Calculated properties

Compound	Symmetry	System	Functional	Remark	Result
BaCa₂Cu₂In₂	R3̄m	-	r2SCAN meta-GGA	-	D(E) averaged from about 0.2 eV below to about 0.2 eV above EF 0.745 states/eV per atom
Rh₆Pt	C2/m	-	HSE06 hybrid DFT	-	D(E) averaged from about 0.2 eV below to about 0.2 eV above EF 0.894 states/eV per atom; GH 159.3 GPa; Young's modulus (Voigt–Reuss–Hill average) 404.1 GPa; ν_VRH 0.268; polycrystalline longitudinal sound velocity 5.984 km s⁻¹; S-wave velocity of the polycrystalline material 3.367 km s⁻¹
Ta₆GeSb	Pm3̄	-	HSE06 hybrid DFT	-	D(E) averaged from about 0.2 eV below to about 0.2 eV above EF 0.564 states/eV per atom
Eu₂CuAu₃Ge₄	C222	-	DFT (PBEsol)	-	D(E) averaged from about 0.2 eV below to about 0.2 eV above EF 1.278 states/eV per atom; DOS spin polarization near EF 77.50 %; maximum local spin moment 6.494 μB
Y4SeS3	Cmmm	-	r2SCAN meta-GGA	-	D(E) averaged from about 0.2 eV below to about 0.2 eV above EF 0.375 states/eV per atom
TaW₂Ti₄Cu₂	C2/m	at the lattice parameters of TaW₂Ti₄Mo₂	HSE06 hybrid DFT	-	D(E) averaged from about 0.2 eV below to about 0.2 eV above EF 0.806 states/eV per atom
ScZr₂Rh₄Zn	R3̄m	-3% equibiaxial strain in (112̄0)	r2SCAN meta-GGA	-	D(E) averaged from about 0.2 eV below to about 0.2 eV above EF 0.531 states/eV per atom; strain-induced change in total energy 24.38 meV per atom; mean in-plane stress (negative in compression) -8.424 GPa
Sr₂SnAs₂	Immm	-	BLYP	-	D(E) averaged from about 0.2 eV below to about 0.2 eV above EF 0.346 states/eV per atom
SrPdIn	P6̄2m	-	DFT-LDA	doubtful	D(E) averaged from about 0.2 eV below to about 0.2 eV above EF 0.536 states/eV per atom
HfFePtSi₂	I4̄m2	-	DFT-LDA	-	D(E) averaged from about 0.2 eV below to about 0.2 eV above EF 0.435 states/eV per atom
LaCuGe	P6̄m2	+1.5% biaxial strain in (0001), no Poisson relaxation	SCAN	-	D(E) averaged from about 0.2 eV below to about 0.2 eV above EF 0.570 states/eV per atom; Fermi velocity averaged over the Fermi surface 2.536 10⁵ m/s; strain-induced change in total energy 5.551 meV per atom; mean in-plane stress (negative in compression) 3.012 GPa
CrSi₂ (chromium disilicide)	P4/mmm	-	HSE06 hybrid DFT	not the ground state	D(E) averaged from about 0.2 eV below to about 0.2 eV above EF 0.165 states/eV per atom; DOS spin polarization near EF -68.90 %; maximum local spin moment 2.080 μB
HfTa4C3N	Cm	-0.5% uniaxial strain along [100]	DFT-LDA	-	D(E) averaged from about 0.2 eV below to about 0.2 eV above EF 0.429 states/eV per atom
La3In3Si	Imm2	-	r2SCAN+SOC	-	D(E) averaged from about 0.2 eV below to about 0.2 eV above EF 0.749 states/eV per atom
CoPd₅	P6̄m2	+0.8% equibiaxial strain in (0001)	DFT (PBEsol)	-	D(E) averaged from about 0.2 eV below to about 0.2 eV above EF 1.404 states/eV per atom; DOS spin polarization near EF -45.89 %; maximum local spin moment 2.051 μB; orbital moment m_orb of the most strongly magnetic element 0.111 μB; strain-induced change in total energy 1.766 meV per atom; mean in-plane stress (negative in compression) 2.599 GPa
Hf₂Cu₂PbSiAs₂	P4̄m2	at the lattice parameters of Hf₂Cu₂GeSiAs₂	mBEEF	-	D(E) averaged from about 0.2 eV below to about 0.2 eV above EF 0.111 states/eV per atom
CuAuSn	I4/mmm	-	r2SCAN meta-GGA	-	D(E) averaged from about 0.2 eV below to about 0.2 eV above EF 0.284 states/eV per atom
Ti3Co4Rh	R-3m	-	DFT (PBEsol)	-	D(E) averaged from about 0.2 eV below to about 0.2 eV above EF 0.725 states/eV per atom; GH 59.67 GPa; Young's modulus (Voigt–Reuss–Hill average) 163.7 GPa; elastic modulus C11 336.3 GPa; elastic modulus C12 189.3 GPa; elastic modulus C13 136.0 GPa
La₂Ti₂HfZrPt₄	C222	-	DFT (PBEsol)	-	D(E) averaged from about 0.2 eV below to about 0.2 eV above EF 0.781 states/eV per atom; GH 39.04 GPa; Young's modulus (Voigt–Reuss–Hill average) 106.4 GPa; ν_VRH 0.362; polycrystalline longitudinal sound velocity 4.052 km s⁻¹; S-wave velocity of the polycrystalline material 1.884 km s⁻¹
Ti₅Pt	Cmmm	uniaxial [010] strain of +3%	DFT-LDA	-	D(E) averaged from about 0.2 eV below to about 0.2 eV above EF 1.248 states/eV per atom
In₄SeS	Amm2	+1% equibiaxial strain in (001)	r2SCAN meta-GGA	-	D(E) averaged from about 0.2 eV below to about 0.2 eV above EF 0.208 states/eV per atom; strain-induced change in total energy 1.026 meV per atom; mean in-plane stress (negative in compression) 0.608 GPa
Cd₄SSe₃	P4/mmm	-	DFT-LDA	-	D(E) averaged from about 0.2 eV below to about 0.2 eV above EF 0.301 states/eV per atom
YIrFeB2	I-4m2	-	r2SCAN meta-GGA	-	D(E) averaged from about 0.2 eV below to about 0.2 eV above EF 0.356 states/eV per atom
TaB (tantalum monoboride)	Pnma	-	r2SCAN+SOC	-	D(E) averaged from about 0.2 eV below to about 0.2 eV above EF 0.168 states/eV per atom